{"compound": "monoclinic Ga2Ag7Au2(110) slab", "space_group": "C2/m", "system": "slab thickness = 4.6 Å", "method": "r2SCAN", "density of states within about 0.2 eV of the Fermi level [states/eV per atom]": 0.332}
{"compound": "orthorhombic NiTaP(010) slab", "space_group": "Pnma", "system": "slab thickness = 5.3 Å", "method": "HSE06", "density of states within about 0.2 eV of the Fermi level [states/eV per atom]": 0.535}
{"compound": "monoclinic Sn2Zn2Sr", "space_group": "P21/m", "method": "LDA", "density of states within about 0.2 eV of the Fermi level [states/eV per atom]": 0.255}
{"compound": "TaRhAl2", "space_group": "P4/mmm", "system": "(110) surface, 4.1 Å film", "method": "r2SCAN+SOC", "remark": "doubtful", "density of states within about 0.2 eV of the Fermi level [states/eV per atom]": 0.596}
{"compound": "rhombohedral Al3CuNi(11-20) slab", "space_group": "R3m", "system": "slab thickness = 4.2 Å", "method": "r2SCAN+rVV10", "remark": "doubtful", "density of states within about 0.2 eV of the Fermi level [states/eV per atom]": 0.696}
{"compound": "tetragonal AlZn4Ti5(110) slab", "space_group": "P4/mmm", "system": "slab thickness = 7.9 Å", "method": "HISS", "density of states within about 0.2 eV of the Fermi level [states/eV per atom]": 0.316, "spin polarisation near the Fermi level [%]": -16.72, "largest spin moment on one atom [μB]": 1.608}
{"compound": "tetragonal Ag2RhZr", "space_group": "I4/mmm", "method": "r2SCAN", "density of states within about 0.2 eV of the Fermi level [states/eV per atom]": 0.264, "mean Fermi velocity [10⁵ m/s]": 6.241}
{"compound": "hexagonal Ag5Pt(10-10) slab", "space_group": "P-62m", "system": "slab thickness = 4.3 Å", "method": "LDA", "density of states within about 0.2 eV of the Fermi level [states/eV per atom]": 0.326}
{"compound": "tetragonal CoIr(001) slab", "space_group": "I41/amd", "system": "slab thickness = 9.3 Å", "method": "rVV10", "remark": "doubtful", "density of states within about 0.2 eV of the Fermi level [states/eV per atom]": 1.379, "spin polarisation near the Fermi level [%]": -10.97, "largest spin moment on one atom [μB]": 1.248}
{"compound": "Au3Ag6In2", "system": "(001) film, about 10 Å thick (on the ordered crystal's own axes), with Co for the outermost Ag", "method": "HSE06", "density of states within about 0.2 eV of the Fermi level [states/eV per atom]": 0.231, "spin polarisation near the Fermi level [%]": 1.05, "largest spin moment on one atom [μB]": 1.966}
{"compound": "monoclinic AlInAu3", "space_group": "P21/m", "method": "r2SCAN", "density of states within about 0.2 eV of the Fermi level [states/eV per atom]": 0.264}
{"compound": "Ta3C2", "space_group": "R-3m", "system": "(11-20) surface, 6.2 Å film", "method": "HSE06", "density of states within about 0.2 eV of the Fermi level [states/eV per atom]": 0.530}
{"compound": "rhombohedral In2Sc2S(11-20) slab", "space_group": "R-3m", "system": "slab thickness = 5.2 Å", "method": "PBEsol", "density of states within about 0.2 eV of the Fermi level [states/eV per atom]": 0.985}
{"compound": "MnRhCoZn", "space_group": "F-43m", "system": "(110) surface, 6.1 Å film", "method": "r2SCAN", "density of states within about 0.2 eV of the Fermi level [states/eV per atom]": 0.625, "spin polarisation near the Fermi level [%]": -23.16, "largest spin moment on one atom [μB]": 4.032}
{"compound": "rhombohedral TiSTe", "space_group": "R-3m", "system": "two-dimensional crystal, 2 layers thick", "method": "r2SCAN+D3(BJ)", "density of states within about 0.2 eV of the Fermi level [states/eV per atom]": 0.461}
{"compound": "monoclinic Sn2NbS6", "space_group": "C2/m", "method": "HSE06+D3(BJ)", "density of states within about 0.2 eV of the Fermi level [states/eV per atom]": 0.172}
{"compound": "monoclinic Sn4NiPd(010) slab", "space_group": "P21/c", "system": "slab thickness = 10.4 Å", "method": "HSE06", "remark": "doubtful: the cells may differ in a second way, such as a distortion that only some of them made, so their differences needn't come from the stated change", "density of states within about 0.2 eV of the Fermi level [states/eV per atom]": 0.279}
{"compound": "Ta4Mo3", "space_group": "C2/m", "system": "(001) surface, 14.1 Å film", "method": "PBEsol", "density of states within about 0.2 eV of the Fermi level [states/eV per atom]": 0.937}
{"compound": "tetragonal AlWTi2(110) slab", "space_group": "P4/mmm", "system": "slab thickness = 11.4 Å", "method": "r2SCAN+rVV10", "density of states within about 0.2 eV of the Fermi level [states/eV per atom]": 0.852}
{"compound": "Zn3Y", "system": "(001) thin film, ca. 10 Å thick, outermost zinc exchanged for lithium", "method": "PBEsol", "density of states within about 0.2 eV of the Fermi level [states/eV per atom]": 0.614}
{"compound": "AuInBi", "space_group": "P3m1", "system": "(11-20) surface, 4.7 Å film", "method": "WC", "density of states within about 0.2 eV of the Fermi level [states/eV per atom]": 0.538}
{"compound": "YScSe2", "space_group": "R3m", "system": "(11-20) surface, 7.6 Å film", "method": "LDA", "density of states within about 0.2 eV of the Fermi level [states/eV per atom]": 0.673}
{"compound": "monoclinic In5Cu2Sr", "space_group": "C2/m", "method": "LDA", "density of states within about 0.2 eV of the Fermi level [states/eV per atom]": 0.292}
{"compound": "Ba2CuZn", "space_group": "P63/mmc", "system": "(10-10) surface, 7.7 Å film", "method": "HSE06", "remark": "doubtful: the k-mesh, or the interpolation on it, may be too coarse", "density of states within about 0.2 eV of the Fermi level [states/eV per atom]": 0.738}
{"compound": "orthorhombic MoV3", "space_group": "Immm", "method": "PBEsol", "density of states within about 0.2 eV of the Fermi level [states/eV per atom]": 1.276, "mean Fermi velocity [10⁵ m/s]": 3.424, "shear modulus (Hill average) [GPa]": 42.99, "Young's modulus (Hill average) [GPa]": 121.0, "Poisson's ratio (Hill average)": 0.407, "longitudinal speed of sound in a polycrystal [km/s]": 5.978}
{"compound": "monoclinic MoV10(001) slab", "space_group": "C2/m", "system": "slab thickness = 16.8 Å", "method": "PBEsol", "density of states within about 0.2 eV of the Fermi level [states/eV per atom]": 1.522}
{"compound": "hexagonal Zn3Ti(0001) slab", "space_group": "P63/mmc", "system": "slab thickness = 8.5 Å", "method": "r2SCAN", "density of states within about 0.2 eV of the Fermi level [states/eV per atom]": 0.790}
{"compound": "Mg3VRh4", "space_group": "R-3m", "system": "(10-10) surface, 5.0 Å film", "method": "HSE06", "density of states within about 0.2 eV of the Fermi level [states/eV per atom]": 0.458}
{"compound": "orthorhombic Ti3Ta2C5(010) slab", "space_group": "Immm", "system": "slab thickness = 4.4 Å", "method": "r2SCAN", "density of states within about 0.2 eV of the Fermi level [states/eV per atom]": 0.378}
{"compound": "RhFe2Zr3", "system": "(110) thin film, ~9 Å thick ({110} of the parent cubic lattice), outermost Fe replaced by Co", "method": "r2SCAN", "density of states within about 0.2 eV of the Fermi level [states/eV per atom]": 0.548, "spin polarisation near the Fermi level [%]": 0.88, "largest spin moment on one atom [μB]": 1.560}
{"compound": "orthorhombic AlCu3Ti2", "space_group": "Cmmm", "method": "LDA", "density of states within about 0.2 eV of the Fermi level [states/eV per atom]": 1.036, "spin polarisation near the Fermi level [%]": 1.77, "largest spin moment on one atom [μB]": 0.240}
{"compound": "monoclinic Sc6GeS5(010) slab", "space_group": "C2/m", "system": "slab thickness = 16.5 Å", "method": "HSE12s", "density of states within about 0.2 eV of the Fermi level [states/eV per atom]": 0.408}